Computed values

Compound	Space group	System	Functional	Remark	Result
amorphous Al2O3 with an amorphous HfO2 overlayer	-	Al atom (bonded to 4 O at 1.71 to 1.72 Å; 2.2 Å from the defect's centre; 1.5 Å into the amorphous Al2O3 from the interface) at an O vacancy (charge +2; 1.9 Å into the amorphous Al2O3 from the interface) in a stack	PBEsol ΔSCF on HSE06 geometries	atoms' shifts narrowly missed their lab check; one small model of the interface; includes a wider rearrangement of the stack; the frozen core made Al's shifts 12% off in test molecules	core-level Al 2p binding-energy shift (relative to the mean line inside the amorphous Al2O3 without the defect) -0.09 eV; initial-state part of the Al 2p shift (relative to the mean line inside the amorphous Al2O3 without the defect) 0.03 eV; final-state (screening) part of the Al 2p shift (relative to the mean line inside the amorphous Al2O3 without the defect) -0.12 eV
amorphous InGa3Zn2O8 with an amorphous Al2O3 overlayer	-	Al atom (bonded to 5 O at 1.75 to 2.18 Å; 0.1 Å into the amorphous InGa3Zn2O8 from the interface) in a stack	PBEsol ΔSCF on HSE06 geometries	atoms' shifts narrowly missed their lab check; one small model of the interface; the frozen core made Al's shifts 12% off in test molecules; includes this model's interface dipole	core-level Al 2p binding-energy shift (relative to the mean line inside the amorphous Al2O3) -0.48 eV; initial-state part of the Al 2p shift (relative to the mean line inside the amorphous Al2O3) -0.30 eV; final-state (screening) part of the Al 2p shift (relative to the mean line inside the amorphous Al2O3) -0.18 eV
HfZrO4	Pc	Al on Zr's site next to C on O's site, polar orthorhombic phase, Hf and Zr in alternate (001) planes, charge +3, on the O site with 2 Zr at 2.04 to 2.16 Å and 1 Hf at 2.13 Å, atom: Al with 5 O at 1.80 to 2.33 Å, 1 C at 1.96 Å, 1 Hf at 2.89 Å and 1 Zr at 2.89 Å, part of the defect	HSE06 ΔSCF on r²SCAN geometries	such values missed their lab check, which had only other elements	core-level Al 2p binding-energy shift (relative to Al on Hf's site at charge -1) -0.33 eV
monoclinic-phase HfO2(001) capacitor with Ti3AlC(001) electrodes	-	Al atom (bonded to 1 O at 1.90 Å and 7 Ti at 2.73 to 3.10 Å; in the electrode's outer plane) in a stack	PBEsol ΔSCF on r²SCAN geometries	atoms' shifts narrowly missed their lab check; one small model of the interface; the stack's own moments are left out; the frozen core made Al's shifts 12% off in test molecules	core-level Al 2p binding-energy shift (relative to the mean line inside the electrode) 0.69 eV; initial-state part of the Al 2p shift (relative to the mean line inside the electrode) 0.68 eV; final-state (screening) part of the Al 2p shift (relative to the mean line inside the electrode) 0.01 eV
Al2O3 on the cation-terminated In0.5Ga0.5As(001) surface	-	Al atom (bonded to 3 O at 1.79 to 1.86 Å and 1 Al at 2.69 Å; 1.6 Å from the defect's centre; 5.4 Å into the amorphous Al2O3 from the interface) at an O vacancy (charge 0; 5.8 Å into the amorphous Al2O3 from the interface) in a stack	HSE06 ΔSCF	atoms' shifts narrowly missed their lab check; one small model of the interface; the alloy is an ordered stand-in; the frozen core made Al's shifts 12% off in test molecules	core-level Al 2p binding-energy shift (relative to the mean line inside the amorphous Al2O3 without the defect) -1.12 eV
4H-SiC(0001) with an overlayer of Al2O3	-	Al atom (bonded to 6 O at 1.74 to 2.07 Å; 5.8 Å into the amorphous Al2O3 from the interface at the C face (000-1) of 4H-SiC) in a stack	r²SCAN ΔSCF on HSE06 geometries	atoms' shifts narrowly missed their lab check; one small model of the interface; the frozen core made Al's shifts 12% off in test molecules	core-level Al 2p binding-energy shift (relative to the mean line inside the amorphous Al2O3) -0.42 eV
amorphous Si3N4 with an amorphous Al2O3 overlayer	-	Al atom (bonded to 4 O at 1.76 to 1.78 Å; 5.1 Å into the amorphous Al2O3 from the interface) in a stack	HSE06 ΔSCF	atoms' shifts narrowly missed their lab check; one small model of the interface; the frozen core made Al's shifts 12% off in test molecules	core-level Al 2p binding-energy shift (relative to the mean line inside the amorphous Al2O3) -0.04 eV
diamond cubic Si	Fd-3m	Al on Si's site next to interstitial F, charge 0, atom: Al with 1 F at 1.79 Å and 3 Si at 2.39 Å, part of the defect	PBEsol ΔSCF on r²SCAN geometries	such values missed their lab check, which had only other elements; one k-point can split like atoms by about 0.3 eV	core-level Al 2p binding-energy shift (relative to Al on Si's site at charge -1) 1.20 eV